tetragonal strontium titanium oxide, Cd dopant on a Ti site, net spin 1 μB at charge -1 and 0 μB at charge -2 by DD-r2SCAN (remark: one charge is never the lowest (negative U); depends on the cell's size; may include a distortion of the host itself; such barriers missed their lab check, and real ones can be far lower) => classical capture barrier from the configuration-coordinate curves (electron capture at charge -1) 0.41 eV
AlN(10-10), with one NH2 on each top Al and one H on each top N, surface N atom (bonded to 2 H and Al, and to Ti of the adsorbate; 0.1 Å above the adsorbate-free surface's top heavy atom; one of 2 alike) beside intact adsorbed TiCl4, coverage 1.08 per nm² by PBEsol ΔSCF on r2SCAN+rVV10 geometries (remark: its lab check passed, but had no case like this) => core-level N 1s binding energy (from the vacuum level of the adsorbate-free surface, calibrated to one measured line) 402.45 eV, core-level N 1s binding-energy shift (relative to the substrate's own line) 1.51 eV
monoclinic hafnium dioxide, W-Ba pair (W_Hf–Ba_Hf), charge -2, spin 1, about C1 symmetry, nucleus: Hf with 7 O at 2.05 to 2.25 Å, 3.46 Å from the atom with the most spin by DD-PBE0 on HSE06 geometries (remark: hardly checked against measurements for such a metal; the isotropic part lacks core polarization) => isotropic ¹⁷⁷Hf hyperfine coupling a 5.28 MHz, axial ¹⁷⁷Hf hyperfine coupling b (A∥ = a + 2b) 0.21 MHz
initially clean β-Si3N4(10-10) with 3.0 N/nm² replaced by Br (3 Br per N), reaction N(surface) + 3 HBr(g) → 3 Br(surface) + NH3(g), 1.32 nm² cell by r2SCAN+rVV10 (remark: not checked against measurements; a rebuilt layer, which a real surface needn't reach; this coverage is unstable against its neighbours, or a lower structure was missed) => mean reaction energy (from zero up to this coverage) -3.78 eV, mean reaction energy (from 2.3 per nm² up to this coverage) -0.53 eV
4H-carborundum, Ti-Cl pair (Ti_Si–Cl_C), 4H polytype, charge +2, spin 1/2, on the quasi-cubic site of C and the quasi-cubic site of Si, about Cs symmetry, nucleus: Ti with 4 C at 1.96 to 2.34 Å, 1 Cl at 2.42 Å and 1 Si at 2.62 Å, part of the defect and with the most spin by HSE06 hybrid DFT (remark: transition-metal guests' couplings missed their lab check; much of the isotropic part may be the PAW potential's error; the orbital term is left out, and may be large) => principal ⁴⁷Ti hyperfine value (smallest in size) 23.3 MHz, principal ⁴⁷Ti hyperfine value (middle in size) 23.7 MHz, principal ⁴⁷Ti hyperfine value (largest in size) 60.2 MHz, core-polarization part of the isotropic ⁴⁷Ti hyperfine coupling 43.9 MHz
reaction ZrCp2Cl2* + AlH3* → ZrCp2Cl* + AlH3Cl* on Al-terminated D023-ZrAl3(110) by rev-vdW-DF2 => Zr-Cl distance in the transition state (breaking bond) 3.13 Å, Cl-Al distance in the transition state (forming bond) 2.72 Å, magnitude of the transition state's imaginary frequency (rigid slab) 105 cm-1, net Bader charge on the adsorbate in the transition state -1.85 e, zero-point correction to the forward barrier -0.03 eV
thermal ALD of Ru on Ru(0001) from Ru(CO)5, then O2, then NH3, doses: 10 Pa for 2 s then 100 Pa for 10 s then 100 Pa for 10 s, with 5 s purges by a mean-field microkinetic model on rev-vdW-DF2 (worse than guessing on published processes) (remark: this model missed its lab check; the model has no sink for the precursor's carbon, so any that stays limits growth; unlimited, CVD-like growth from an endless supply of gas, with solid C favoured) => net Ru growth per cycle (200 °C) 1500 atoms/nm²
As vacancy near the interface of In0.5Ga0.5As strained in-plane to the InP(001) lattice, 6.6 Å into the In0.5Ga0.5As from interface 1, at a site bonded to 2 Ga + 2 In by HSE06 hybrid DFT (remark: one site in one model) => net spin moment (charge state +3) 0.00 μB, shortest distance across the vacancy, In-In (charge state +3) 5.00 Å
amorphous Al3O3N network, one triplet O2 molecule, at one cell's lowest site, centred 2.15 Å from the nearest atom of the undisturbed glass, closest contact O to Al 1.95 Å by rev-vdW-DF2 on r2SCAN+rVV10 geometries (remark: not checked against measurements; a learned potential made the glass; bonds of the glass change; the search can miss sites where the gas takes an electron or reacts; the gas is partly an ion, which semilocal DFT favours; some of the gas's spin passes to the glass) => solution energy (from the free gas, negative if bound) 1.22 eV
cubic Mo (molybdenum) in Im-3m, brittle cleavage along a (100) sheet of Be solutes occupying Mo lattice sites, 2.52 Be per nm² or 1 per 4 primitive cells of the plane, neutral cell, cut between atomic planes 1.58 Å apart by r2SCAN meta-GGA (remark: not checked against measurements; r2SCAN probably overstates the clean faces' magnetism) => change in the rigid work of separation per Be atom (from the pure crystal's) -1.62 eV, peak traction (in rigid separation) 40.7 GPa, relative change in the peak traction (from the pure crystal's) -5.1 %
HfBr4* + H* → HfBr3* + HBr* on the Si-terminated HfSi(210) surface (b < c < a) by harmonic transition-state theory on RPBE//rev-vdW-DF2 (remark: the saddle is only one stage's, and another may be higher; DFT didn't follow the whole path) => log10 of the forward rate constant in s⁻¹ (200 °C, per site at unit coverages) -6.7, log10 of the forward rate constant in s⁻¹ (300 °C, per site at unit coverages) -3.1, log10 of the forward rate constant in s⁻¹ (400 °C, per site at unit coverages) -0.6, log10 of the backward rate constant in s⁻¹ (300 °C, per site at unit coverages) 6.4
grain boundary diffusion of Cu along the Σ5 (210)[001] symmetric tilt grain boundary in fcc Ir by r2SCAN meta-GGA (remark: this method missed its lab check) => segregation energy from its most stable site in bulk Ir (negative if bound) -0.21 eV
monoclinic zirconium oxide, O-Ge pair (O_i–Ge_Zr), charge +1, spin 1/2, about C1 symmetry, nucleus: Zr with 8 O at 2.07 to 2.83 Å, 2.21 Å from the atom with the most spin by r2SCAN on HSE06 geometries (remark: the isotropic part lacks core polarization; in a test radical the isotropic part was over 25% off the all-electron value) => axial ⁹¹Zr hyperfine coupling b (A∥ = a + 2b) -1.27 MHz
short-circuited Mo(110)/Hf0.5Zr0.5O2(001)/Mo(110) capacitor with a polar Pca2_1 film, 8 cation planes thick, ordered alloy, bcc Mo strained to fit the film, abrupt single-domain model, polarization counted from cubic fluorite, polarized from bottom to top, with one added H atom between cation planes 5 and 6 from the bottom, one per 79 Å², neutral cell, planes counted from the interface that the polarization points away from by r2SCAN+rVV10 (remark: not checked against measurements) => defect-induced band shift relative to the Fermi level in cation plane 1 -0.06 eV, defect-induced band shift relative to the Fermi level in cation plane 2 -0.14 eV, defect-induced band shift relative to the Fermi level in cation plane 3 -0.21 eV, defect-induced band shift relative to the Fermi level in cation plane 4 -0.29 eV, defect-induced band shift relative to the Fermi level in cation plane 5 -0.36 eV, defect-induced band shift relative to the Fermi level in cation plane 6 -0.24 eV
reaction Cu(hfac)(cod)* → Cu(cod)* + hfac* on Al/Cu-terminated θ-CuAl2(101), cod: 1,5-cyclooctadiene, hfac: hexafluoroacetylacetonate by harmonic transition-state theory on rev-vdW-DF2 (remark: this method missed its lab check on barriers; the surface itself rearranges; it probably has a faster way to split) => log10 of the backward rate constant in s⁻¹ (300 °C, per site at unit coverages) 5.5
hydroxylated (101) face of α-cristobalite SiO2 with 4.9 OH nm⁻² present as single silanols, band of the O-H stretch of hydrogen-bonded OH bonded to Si (2 modes per cell) at the reacting site before the step B-O-H* + HfCl4 → B-O-HfCl3* + HCl (earlier: BCl3 binds at O-H and loses Cl as HCl, then H2O replaces the grafted group's Cl with OH, releasing HCl (twice)), 1.6 nm² cell by GGA-PBEsol (remark: such values missed their lab check in r2SCAN+rVV10) => harmonic wavenumber (intensity-weighted mean) 3360 cm-1
HfZrO4 in Pc, La on Zr's site next to W on Hf's site, polar orthorhombic phase, Hf and Zr in alternate (001) planes, charge -3, spin 1, about C1 symmetry, nucleus: O with 1 Hf at 2.06 Å, 1 W at 2.11 Å, 1 Zr at 2.12 Å and 1 La at 2.65 Å, 2.11 Å from the atom with the most spin by HSE06 hybrid DFT => isotropic ¹⁷O hyperfine coupling a 1.74 MHz, axial ¹⁷O hyperfine coupling b (A∥ = a + 2b) 2.82 MHz, quadrupole coupling eQVzz/h of ¹⁷O -2.45 MHz, field-gradient asymmetry η 0.80, net spin on the atom (in its Voronoi cell) 0.079 electrons, net p spin on the atom (in its PAW sphere) 0.018 electrons
pristine GaAs(110) after adsorption of 0.7 HCl/nm², removal of one surface atom as GaCl(g), 1.35 nm² cell by r2SCAN+rVV10 (remark: not checked against measurements; an upper bound) => removal energy (at the easiest site found, with any ligands taken from the surface) 2.87 eV
amorphous In-Zn mixed oxide with a molar In-to-Zn ratio of 1:5, O atom (bonded to 1 In and 3 Zn; 2.95 Å from the defect) at an O vacancy (charge +2; the missing O was bonded to 2 In and 2 Zn; nearest metals In at 2.2 Å, Zn at 2.2 Å, In at 2.4 Å, Zn at 2.5 Å and Zn at 3.2 Å) by LAK on r2SCAN geometries (remark: such values missed their lab check; a learned potential made the glass; the structure isn't a minimum in HSE06) => quadrupole coupling C_Q of ¹⁷O -1.74 MHz
the aqueous cleavage of the Si-O bond of Si(OSiH3)(OH)2-OH (a cluster model of SiO2) by water (helped by H3PO4), 3 further explicit waters, etchant at 1 mol/L, associative path by LC-ωPBE-D3(BJ)/SMD//B3LYP-D4 (remark: this method missed its lab check) => Gibbs energy of the reactant complex relative to the separated reactants (25 °C) 17.5 kJ/mol, Gibbs energy of the intermediate relative to the separated reactants (adduct, 25 °C) 77.0 kJ/mol, Gibbs energy of the product complex relative to the separated reactants (25 °C) 21.0 kJ/mol
cubic Ni3Si (trinickel silicide) in Pm-3m, Pt solute, rich limits set by the pure elements or spontaneous vacancies, ignoring other compounds by RPBE on r2SCAN geometries (remark: the same calculation in r2SCAN missed its lab check; this route is in doubt) => equilibrium activation energy of diffusion by Ni vacancies, from its most stable site (Ni-rich) 2.32 eV, equilibrium activation energy of diffusion by Ni vacancies, from its most stable site (Si-rich) 1.75 eV
InP (indium monophosphide) in F-43m, ordered substitutional alloy with Mn occupying 1/8 of the In sites, neutral In7MnP8 cell of symmetry F-43m, in tension along [111], other stresses relaxed by r2SCAN meta-GGA => distance between the Mn-P neighbours that the load stretches most (at 12.5% tensile strain) 2.654 Å, distance between the Mn-P neighbours that the load stretches most (at 15% tensile strain) 2.740 Å, distance between the Mn-P neighbours that the load stretches most (at 17.5% tensile strain) 2.864 Å, distance between the Mn-P neighbours that the load stretches most (at 20% tensile strain) 2.996 Å, distance between the Mn-P neighbours that the load stretches most (at 22.5% tensile strain) 3.295 Å
first-formed intermediate of the etch step in which aqueous HF2⁻ breaks the Si-N linkage of the silicon nitride model compound SiF3-NHSiH3, 6 further explicit waters, etchant at 1 mol/L, associative path; at this point: adduct by ωB97M-V/SMD//B3LYP-D4 => Si-N Wiberg bond order (bond to the leaving group) 0.76, intrinsic atomic orbital charge on the central Si 1.98 e, intrinsic atomic orbital charge on the leaving N -1.19 e, Si-O Wiberg bond order (new bond) 0.56
reaction 5 Ni(tmeda)Cl2(g) + 13/2 [Al(N(CH3)2)3]2(g) → Ni5Al3(s) + 10 Al(N(CH3)2)2Cl(g) + 5 tmeda(g) + 19 CH3NCH2(g) + 19/2 H2(g), tmeda: tetramethylethylenediamine by ωB97M-V with measured sublimation enthalpies and rev-vdW-DF2's formation energy of the solid (remark: this method missed its lab check) => reaction enthalpy at 298 K 30.17 eV
amorphous multicomponent oxide with In, Ga and Zn cations in a mole ratio of 2:3:1, Ga atom (bonded to 4 O; to 5 O without the defect; 2.58 Å from the defect) at an O vacancy with one H 2.0 Å away (charge -1; as H on metal; the missing O was bonded to 1 In and 2 Ga; the metals nearest to the vacant site are In at 1.5 Å, Ga at 2.0 Å, Ga at 2.6 Å, Zn at 3.3 Å and Ga at 3.4 Å) by HSE06 on r2SCAN geometries (remark: such values missed their lab check; a learned potential made the glass; it may ionize in a larger cell; metals trap two of the electrons, and in HSE06 such forms are almost never as stable as charge +1) => quadrupole coupling C_Q of ⁷¹Ga 17.0 MHz
2H-MoTe2 in P63/mmc, Co on Mo's site, with the pure elements as reservoirs by r2SCAN+rVV10 with HSE06 band edges (remark: not checked against measurements) => formation energy with Fermi level in mid gap 2.15 eV, most stable charge with Fermi level in mid gap 0.00 e
(100) silicon with a 2×1 dimer reconstruction and every dimer atom singly H-terminated, etch step (*Si)2(*SiH)SiI + I2(g) → (*Si)(*SiH)SiI2 + *SiI (I2 breaking the Si-Si back bond), 1.18 nm² cell by RPBE//r2SCAN+rVV10 (remark: r2SCAN+rVV10 missed its lab check on barriers; a lower path may exist) => activation barrier (from the adsorbed state) 1.75 eV, transition-state energy (relative to the separated reactants) 1.92 eV, reverse barrier 0.28 eV, overall barrier (largest rise from any state to a later one) 1.92 eV
cubic CoSi2 (cobalt disilicide) in Fm-3m, randomly distributed Ir_Co substitutional defects, 2.9 per 100 lattice sites, or 9% of the Co sites by GGA-PBEsol => root-mean-square displacement of the atoms from their lattice sites 0.07 Å, largest principal strain against the perfect crystal at equal volume (in any cell, uncertain by up to 2 points) 0.4 %
bare Cu(110), C atom (in CH3; bonded to 3 H, and to 2 Cu of the surface) of the adsorbed product of the step AlMe3 → AlMe2* + Me*, coverage 0.93 per nm² by r2SCAN+rVV10 (remark: the product may have lower forms) => shortest bond length C-H 1.09 Å, longest bond length C-H 1.12 Å, shortest bond length C-Cu (to the surface) 2.05 Å, longest bond length C-Cu (to the surface) 2.14 Å, height above the adsorbate-free surface's top heavy atom 1.8 Å
V2N in P-31m, B migration by the interstitial mechanism, at the highest saddle for diffusion in three dimensions, B next to 6 V, host N displaced off the lattice sites by r2SCAN meta-GGA (remark: rough, from a coarse k-mesh) => relaxation volume 8.7 Å³
AlH2Cl adsorbed on Al-terminated NiAl(100) by detailed balance with unit sticking on RPBE//rev-vdW-DF2 (remark: the same calculation in rev-vdW-DF2 missed its lab check on binding energies) => log10 of the desorption rate constant in s⁻¹ (200 °C) -5.9, log10 of the desorption rate constant in s⁻¹ (300 °C) -2.0, log10 of the desorption rate constant in s⁻¹ (400 °C) 0.7
short-circuited Zr(0001)/Hf0.5Zr0.5O2(001)/Zr(0001) capacitor with a polar Pca2_1 film, 8 cation planes thick, ordered alloy, hcp Zr strained to fit the film, abrupt single-domain model, polarization counted from cubic fluorite by r2SCAN+rVV10 (remark: this method missed its lab check; the electrode is strained by up to 6.6%; an electrode reconstructed; includes any change in the interface's bonding) => change in the electron barrier on polarization switching (pointing away from the electrode minus toward it) -0.60 eV, effective screening length -0.042 Å